At the DFT (r2SCAN) level, Ag2GeTe2S (space group Cmc21) (remark: doubtful: the gap is so narrow that the bands may be inverted) shows an effective mass of electrons of 0.09 m_0.
At the PET-OMAD-S (machine-learned potential) level, AgCuGa2Se4 (space group I-42m) shows an E_f of -0.4 eV atom⁻¹.
According to DFT-PBEsol, Sc2AsPO6 (space group R3m) (remark: without LO-TO splitting) has a maximum zone-center phonon frequency (no LO-TO splitting) of 830 cm-1.
At the DFT (r2SCAN) level, YAgGe2S4 (space group P2/m) shows an average Ge-site bond length (6 nearest neighbors) of 2.725 Å.
At the r2SCAN+D3(BJ)-ATM+SOC level, NbWMo4 (space group Cmm2) shows a cell volume per atom of 16 Å³/atom.
At the PET-OMat-S (machine-learned potential) level, BaLa (space group P-6m2) shows a Hill-averaged shear modulus GH of 6.00 GPa, a Young's modulus (Voigt–Reuss–Hill average) of 15.93 GPa, a second-order elastic constant C11 of 23.65 GPa, a second-order elastic constant C12 of 15.15 GPa, a second-order elastic constant C13 of 7.81 GPa and a second-order elastic constant C33 of 28.75 GPa.
According to hybrid DFT (HSE06), Ag2TiSe3 (space group Imm2) (on the lattice of Ag2SnSe3) has a computed min. direct gap of 2.019 eV.
According to DFT (r2SCAN), barium hexafluoronickelate(IV) (BaNiF6) (space group R-3) has a second-order elastic constant C33 of 86.49 GPa, a second-order elastic constant C44 of 13.19 GPa, a Hill-averaged Poisson ratio of 0.302, a longitudinal sound speed in the polycrystalline material of 3.939 km/s, a transverse elastic wave velocity in the polycrystal of 2.096 km/s and a ΘD (elastic) of 291.5 K.
At the r2SCAN+D3(BJ) level, Sc2InGaO6 (space group P-3m1) shows a min. optical phonon freq. at Γ (imag. as negative) of 66.83 cm-1, a mean clamped-ion dielectric constant of 4.319, a directionally averaged long-wavelength refractive index of 2.078 and a linear birefringence (e-ray index minus o-ray index) of -0.067.
According to DFT-PBEsol, chalcopyrite silver aluminum ditelluride (at 2 GPa) has a computed min. direct gap of 1.247 eV. Measurements on AgAlTe2 (I-42d) at ambient pressure find a band gap of 2.27 eV.
According to DFT (r2SCAN), Cs2Ag2SeTe (space group P4mm) has a min. optical phonon freq. at Γ (imag. as negative) of 12.59 cm-1, a mean clamped-ion dielectric constant of 5.692 and a directionally averaged long-wavelength refractive index of 2.386.
At the DFT (r2SCAN) level, LuAlNb2O8 (space group Cm) shows an effective mass of electrons of 1.25 m_0.